Calculated properties

crystal, case, functional, length of the newly formed Si–F bond in the product [angstrom], length of the newly formed O–H bond in the product [angstrom]
α-cristobalite SiO₂(101) with 4.9 × 10¹⁴ Si-CH₃ cm⁻², "etch step (*O)3Si(CH3) + HF(g) + HF(g) → (*O)2SiF(CH3) + *OH + HF(g) (HF breaking the Si-O back bond, with a second HF as the proton's relay), 1.63 nm² cell", r2SCAN+rVV10, 1.62, 0.96